Calculated properties

Compound	System	Functional	Remark	ω_harm [cm-1]	Vibrational wavenumber in the harmonic approximation with hydrogen exchanged for deuterium [cm-1]
Q³ α-cristobalite SiO2(101) surface (4.9 SiOH nm⁻²)	band of the Si-O stretch of OH bonded to Si (one mode per cell) at the reacting site after the step O-H* + RuCp2 → O-Ru(C5H5)* + CpH, A_cell = 1.6 nm²	r2SCAN+rVV10	such values missed their lab check in r2SCAN+rVV10; the product may have lower forms	927	928